* Sc2C [R-3m], in the Y2C lattice: r²SCAN mean distance to the nearest neighbour 2.401 Å, mean distance from the Sc site to its 3 nearest neighbours 2.401 Å
* GeSc2STe3 [R3m], ε_biax = +1% in the (0001) plane, all other strains zero: r2SCAN+rVV10 mean distance to the nearest neighbour 2.773 Å, shortest distance from Sc to its first shell of neighbours 2.738 Å, longest distance from Sc to its first shell of neighbours 2.854 Å
* Ir2NiAu2 [R-3m], in the Ir2Cu2Ni lattice: r²SCAN mean distance to the nearest neighbour 2.512 Å, mean distance from the Au site to its 12 nearest neighbours 2.622 Å
* Sc2AlGa [P4/mmm], in the Sc2ZnGa lattice: r²SCAN mean distance to the nearest neighbour 2.885 Å, mean distance from the Al site to its 8 nearest neighbours 2.885 Å